TiNi8(100) slab (space group I4/mmm), 3.7 Å film | PBEsol+SOC | net magnetic moment μ 0.46 μB per atom
rubidium trichlorostannate (RbSnCl3) (space group Amm2), (010) surface, 15.2 Å film | HSE (remark: doubtful: the cells may differ in a second way, such as a distortion that only some of them made, so their differences needn't come from the stated change) | E_vac − E_VBM 5.61 eV
RhNbO4, (001)-cut slab, about 13 Å thick (on the ordered crystal's own axes) | TM | E_vac − E_VBM 5.84 eV
Cr2Se2ClI (space group Pmm2), isolated sheet, 2 layers | revTPSS (remark: doubtful) | electron work function 6.20 eV
FrKScAgCl6 (space group F-43m) | HSE | volume 28.9 A^3/atom
Y3Co2Zn (space group P4/mmm) | LDA | computed band gap E_g 0.00 eV
Mg3Rh2NiIn3(10-10) slab (space group P-62m), 6.5 Å film | r²SCAN | average nearest-neighbour interatomic distance 2.664 angstrom | separation of the film's two opposite outermost atomic planes 5.159 angstrom | shortest nearest-neighbor distance 2.639 angstrom
Au3InSbBi (space group P21/m), (010) surface, 6.1 Å film | GGA-PBEsol | electron work function 4.44 eV
CdGaAsS(11-20) slab (space group R3m), 4.0 Å film | r²SCAN | surface energy 0.45 J/m²
CaAuZn3(100) slab (space group I4mm), 6.1 Å film | HSE03 (remark: doubtful: it includes the strain energy of another functional's geometry) | surface energy 0.85 J/m²
Al2C(11-20) slab (space group P-3m1), 4.6 Å film | PET-OMat-S (machine-learned potential) | surface energy 1.90 J/m²
ordered LaGa0.8Al0.2(101) slab (space group P4/mmm), 10.9 Å film | HSE | density of states within about 0.2 eV of the Fermi energy 0.603 states/eV per atom
Ba2Pd3AgSb4 (space group P-4m2), point defect Ag_i^0, 30-atom cell | r2SCAN+SOC | density of states within about 0.4 eV of the Fermi energy 0.399 states/eV per atom
SrRuP (space group P4/nmm), point defect V_P^0, 24-atom cell | r²SCAN | average outward displacement of the defect's nearest neighbors 0.042 angstrom | greatest distance moved by any host atom 0.073 angstrom
Mg5AgIn4 (space group P4/mmm), point defect V_Ag^0, 40-atom cell | r²SCAN | average outward displacement of the defect's nearest neighbors -0.069 angstrom | greatest distance moved by any host atom 0.082 angstrom
NaIn2I3(001) slab (space group Immm), 14.3 Å film | r²SCAN | E_vac − E_VBM 5.19 eV